DFT results

When RaAuSeF (P4/nmm) (-1.5% biaxial strain in the (110) plane, other dimensions held) is calculated with DFT (PBEsol), the computed band gap is 0.2 eV.
When RbC (#71) is calculated with DFT-LDA, the computed band gap is 3.0 eV.
When Ca2RhPt3 (#166) (under +2.25% shear between [1-100] and [0001]) is calculated with DFT (PBEsol) (remark: without LO-TO splitting), the highest zone-center phonon is 246 cm-1.
When Cu2ZnGeSeS3 (Cm) is calculated with hybrid DFT (HSE06), the hole mass (harmonic mean over directions) is 0.416 m_e and the energy of mixing from Cu2ZnGeSe4 and Cu2ZnGeS4 in the I-42m structure is 4.706 meV/atom.
We ran DFT (PBEsol) on Rh2PtAl (#123) (remark: without LO-TO splitting) and found that its highest zone-center phonon is 262 cm-1.
When V3Au2 (#139) is calculated with hybrid DFT (HSE06), the density of states within about 0.2 eV of the Fermi level is 0.522 states/eV per atom.
When PdSbSe (#31) is calculated with DFT (r2SCAN), the formation energy is -0.4 eV/atom.
When SnWMoS6 (#8) (+1% [010] uniaxial strain) is calculated with r2SCAN+D3(BJ), the energy relative to the unstrained cell is 1.165 meV/atom and the uniaxial stress, positive in tension is 1.886 GPa.
We ran rev-vdW-DF2 on SrAgSn (#194) and found that its computed band gap is 0.0 eV.
When Mn4Pd4Ge (I4/mmm) is calculated with DFT (PBEsol) (remark: not the ground state), the density of states within about 0.2 eV of the Fermi level is 0.778 states/eV per atom, the spin polarisation near the Fermi level is -47.92 %, the shear modulus (Hill average) is 48.47 GPa, the Young's modulus (Hill average) is 130.8 GPa, the elastic constant C11 is 222.8 GPa and the elastic constant C12 is 75.27 GPa.
We ran hybrid DFT (HSE06) on Ca2C3 (#12) and found that its formation energy is -0.2 eV/atom.
We ran DFT (PBEsol) on MoCu3 (#123) (lattice parameters set to TaCu3 values) and found that its resistivity at 300 K is 16 μΩ cm.
When SrPdSb (#187) is calculated with r2SCAN-L, the volume is 27 Å³/atom.
We ran hybrid DFT (HSE06) on ZrTiAs2O (C2/m) and found that its formation energy is -1.6 eV/atom.
When La2LiZnSi2 (#187) is calculated with DFT (PBEsol), the elastic constant C33 is 82.11 GPa, the elastic constant C44 is 51.63 GPa, the Drude plasma energy (mean over directions) is 2.815 eV, the Drude plasma energy (in the basal plane) is 2.888 eV, the Drude plasma energy (along c) is 2.663 eV and the resistivity times mean free path, ρλ (mean over directions) is 23.38 10⁻¹⁶ Ω m².
When B2AsN (P-4m2) (+1% biaxial strain in the (001) plane) is calculated with GFN1-xTB (tight binding), the computed band gap is 2.0 eV.